First-principles data

Au2S in Cmcm
functional: r2SCAN shifted to the HSE06 gap
refractive index for 589 nm light polarised parallel to the a-axis: 3.61
refractive index for 589 nm light polarised parallel to the b-axis: 3.71
c-axis refractive index at 589 nm: 3.49

MnS$_{2}$ in R$\bar{3}$m, rhombohedral
functional: r2SCAN+rVV10 shifted to the HSE06 gap
ordinary-ray index of refraction at a wavelength of 589 nm: 4.98
c-axis refractive index at 589 nm: 3.96
experiment: MnS2 (Pa-3): refractive index 2.634 (at 852 nm); MnS2 (hauerite, Pa-3): refractive index 2.69 (single crystal, at 671 nm, lithium light)

Pu$_{2}$InNaCl$_{8}$ in P2/m, monoclinic
functional: r2SCAN+rVV10 shifted to the HSE06 gap
n (λ = 589 nm, E at 38° to a): 1.81
refractive index for 589 nm light polarised parallel to the b-axis: 1.86
refractive index at 589 nm at 42° to the c axis: 1.87

PtPdAgO$_{4}$ in Imma, orthorhombic
functional: r2SCAN shifted to the HSE06 gap
refractive index for 589 nm light polarised parallel to the a-axis: 3.60
refractive index for 589 nm light polarised parallel to the b-axis: 3.66
c-axis refractive index at 589 nm: 4.73

In1 La1 O8 P2 in P-3
functional: r2SCAN shifted to the HSE06 gap
ordinary-ray index of refraction at a wavelength of 589 nm: 1.72
c-axis refractive index at 589 nm: 1.75

PrHoH2Br4 in P-6m2
functional: r2SCAN+rVV10 shifted to the HSE06 gap
ordinary-ray index of refraction at a wavelength of 589 nm: 2.18
c-axis refractive index at 589 nm: 2.08

Sn$_{2}$PuNaTe$_{4}$ in P2/m, monoclinic
functional: r2SCAN+rVV10 shifted to the HSE06 gap
refractive index for 589 nm light polarised parallel to the b-axis: 3.31
refractive index at 589 nm at 52° to the c axis: 3.59
n (λ = 589 nm, E at 33° to a): 3.93

C6H8CdCl2N2 in P21/m
functional: r2SCAN+rVV10 shifted to the HSE06 gap
n (λ = 589 nm, E at 30° to a): 1.64
refractive index for 589 nm light polarised parallel to the b-axis: 1.91
refractive index at 589 nm at 12° to the c axis: 1.95

Ag$_{2}$NaSbS$_{4}$ in I$\bar{4}$2m, tetragonal
functional: r2SCAN+rVV10 shifted to the HSE06 gap
ordinary-ray index of refraction at a wavelength of 589 nm: 2.81
c-axis refractive index at 589 nm: 2.82

Sr$_{3}$BaGe$_{2}$ in Pmc2$_{1}$, orthorhombic
functional: r2SCAN shifted to the HSE06 gap
refractive index for 589 nm light polarised parallel to the a-axis: 4.09
refractive index for 589 nm light polarised parallel to the b-axis: 4.42
c-axis refractive index at 589 nm: 3.87

Bi$_{3}$Se$_{2}$S$_{2}$Cl in C2/m, monoclinic
functional: r2SCAN shifted to the HSE06 gap + SOC
refractive index at 589 nm at 51° to the c axis: 3.85
n (λ = 589 nm, E at 28° to a): 4.84
refractive index for 589 nm light polarised parallel to the b-axis: 5.11

PdFr$_{2}$Po$_{2}$ in Immm, orthorhombic
functional: r2SCAN shifted to the HSE06 gap + SOC
refractive index for 589 nm light polarised parallel to the a-axis: 2.55
refractive index for 589 nm light polarised parallel to the b-axis: 2.63
c-axis refractive index at 589 nm: 2.46

TiZnBi$_{2}$O$_{6}$ in Amm2, orthorhombic
functional: r2SCAN shifted to the HSE06 gap
refractive index for 589 nm light polarised parallel to the a-axis: 2.37
refractive index for 589 nm light polarised parallel to the b-axis: 2.33
c-axis refractive index at 589 nm: 2.17

zero-dimensional perovskite PbCs$_{4}$Br$_{6}$ in R$\bar{3}$c, rhombohedral
functional: r2SCAN shifted to the HSE06 gap + SOC
ordinary-ray index of refraction at a wavelength of 589 nm: 1.86
c-axis refractive index at 589 nm: 1.87

C$_{10}$H$_{12}$Br$_{2}$CuN$_{4}$O$_{2}$ in P$\bar{1}$, triclinic
functional: r2SCAN+rVV10 shifted to the HSE06 gap
589 nm index of refraction with vibration direction approximately normal to (100): 1.74
refractive index at 589 nm at 42° to the c axis: 1.90
refractive index at 589 nm for light polarized at 40° to b: 2.01

C5H5BF4KNO in Pbcm
functional: r2SCAN+rVV10 shifted to the HSE06 gap
refractive index for 589 nm light polarised parallel to the a-axis: 1.69
refractive index for 589 nm light polarised parallel to the b-axis: 1.69
c-axis refractive index at 589 nm: 1.44

NpCe$_{2}$Li$_{3}$S$_{6}$ in C2/m, monoclinic
functional: r2SCAN shifted to the HSE06 gap
n(589 nm, E ⊥ ab): 2.32
n (λ = 589 nm, E at 30° to a): 2.61
refractive index at 589 nm for light polarized at 30° to b: 2.72

VRuCl$_{6}$ in P31m, trigonal
functional: r2SCAN+U+rVV10 shifted to the HSE06 gap
ordinary-ray index of refraction at a wavelength of 589 nm: 2.14
c-axis refractive index at 589 nm: 3.61

(C$_{2}$H$_{6}$OS)(CHBr$_{3}$) in Cc, monoclinic
functional: r2SCAN+rVV10 shifted to the HSE06 gap
refractive index at 589 nm at 34° to the c axis: 1.68
refractive index for 589 nm light polarised parallel to the b-axis: 1.80
n (λ = 589 nm, E at 30° to a): 1.82

BaSeO$_{3}$ in R3c, rhombohedral
functional: r2SCAN shifted to the HSE06 gap
ordinary-ray index of refraction at a wavelength of 589 nm: 2.00
c-axis refractive index at 589 nm: 1.85

AgY$_{6}$Ge$_{2}$S$_{14}$ in P1, triclinic
functional: r2SCAN shifted to the HSE06 gap
refractive index at 589 nm for light polarized at 19° to b: 2.67
refractive index at 589 nm at 23° to the c axis: 2.71
n (λ = 589 nm, E at 19° to a): 2.81

Ag$_{6}$SrF$_{8}$ in R$\bar{3}$, rhombohedral
functional: r2SCAN shifted to the HSE06 gap
ordinary-ray index of refraction at a wavelength of 589 nm: 1.84
c-axis refractive index at 589 nm: 1.85

Sr3CaTa2O9 in P21/c
functional: r2SCAN shifted to the HSE06 gap
n (λ = 589 nm, E at 12° to a): 1.98
refractive index for 589 nm light polarised parallel to the b-axis: 2.00
refractive index at 589 nm at 12° to the c axis: 2.00

VTl$_{2}$Cl$_{5}$ in P4/mmm, tetragonal
functional: r2SCAN+U+rVV10 shifted to the HSE06 gap
ordinary-ray index of refraction at a wavelength of 589 nm: 2.02
c-axis refractive index at 589 nm: 1.97

CrBrCl in Cm, monoclinic
functional: r2SCAN+U+rVV10 shifted to the HSE06 gap
refractive index at 589 nm at 39° to the c axis: 1.83
n (λ = 589 nm, E at 44° to a): 1.94
refractive index at 589 nm for light polarized at 4° to b: 2.00

Ta$_{2}$PbBa$_{3}$O$_{9}$ in P$\bar{3}$m1, trigonal
functional: r2SCAN shifted to the HSE06 gap + SOC
ordinary-ray index of refraction at a wavelength of 589 nm: 2.20
c-axis refractive index at 589 nm: 2.17

Rb2BaThSe4 in P2/m
functional: r2SCAN+rVV10 shifted to the HSE06 gap
refractive index at 589 nm at 35° to the c axis: 2.22
refractive index for 589 nm light polarised parallel to the b-axis: 2.36
n (λ = 589 nm, E at 17° to a): 2.38

TlZnInBr4 in P21/m
functional: r2SCAN+rVV10 shifted to the HSE06 gap
refractive index for 589 nm light polarised parallel to the b-axis: 2.17
589 nm index of refraction with vibration direction approximately normal to (100): 2.22
refractive index at 589 nm at 5° to the c axis: 2.30

C$_{15}$H$_{10}$N$_{2}$O in P$\bar{1}$, triclinic
functional: r2SCAN+rVV10 shifted to the HSE06 gap
589 nm index of refraction with vibration direction approximately normal to (100): 1.70
refractive index at 589 nm for light polarized at 43° to b: 1.83
refractive index at 589 nm at 41° to the c axis: 2.15

RaSrPb2O6 in Pmc21
functional: r2SCAN shifted to the HSE06 gap
refractive index for 589 nm light polarised parallel to the a-axis: 2.42
refractive index for 589 nm light polarised parallel to the b-axis: 2.52
c-axis refractive index at 589 nm: 2.49

Ca2Hf3S8 in C2/m
functional: r2SCAN shifted to the HSE06 gap
589 nm index of refraction with vibration direction approximately normal to (100): 2.59
refractive index at 589 nm at 4° to the c axis: 2.70
refractive index for 589 nm light polarised parallel to the b-axis: 2.75

Mg$_{2}$K$_{2}$TeO$_{6}$ in C2/m, monoclinic
functional: r2SCAN shifted to the HSE06 gap
n(589 nm, E ⊥ ab): 1.68
refractive index for 589 nm light polarised parallel to the a-axis: 1.71
refractive index for 589 nm light polarised parallel to the b-axis: 1.71